Calculated properties

Crystal & Space group & Theory & Result \\
\hline
ZrTi2N3 & P4/mmm & PET-OMat-S (machine-learned potential) & Voigt–Reuss–Hill shear modulus 141.8 GPa; E$_{VRH}$ 359.0 GPa; elastic stiffness constant C$_{11}$ 443.8 GPa; elastic stiffness constant C$_{12}$ 196.6 GPa; elastic stiffness constant C$_{13}$ 135.5 GPa; elastic stiffness constant C$_{33}$ 481.3 GPa \\
CaPdTe & #109 & PBEsol & Voigt–Reuss–Hill shear modulus 17.69 GPa; E$_{VRH}$ 48.81 GPa; elastic stiffness constant C$_{11}$ 89.55 GPa; elastic stiffness constant C$_{12}$ 42.42 GPa; elastic stiffness constant C$_{13}$ 55.90 GPa; elastic stiffness constant C$_{33}$ 141.7 GPa \\
RbBa2TaO5 & Immm & PBEsol & Voigt–Reuss–Hill shear modulus 35.55 GPa; E$_{VRH}$ 94.23 GPa; isotropic Poisson ratio (VRH) 0.325; longitudinal sound velocity v$_{l}$ (polycrystalline) 4.570 km s⁻¹; isotropic aggregate V$_{S}$ 2.326 km s⁻¹ \\
Ta$_{7}$Ir & #139 & SevenNet-0 (machine-learned potential) & Voigt–Reuss–Hill shear modulus 22.53 GPa; E$_{VRH}$ 65.32 GPa; elastic stiffness constant C$_{11}$ 242.2 GPa; elastic stiffness constant C$_{12}$ 201.4 GPa; elastic stiffness constant C$_{13}$ 200.3 GPa; elastic stiffness constant C$_{33}$ 248.9 GPa \\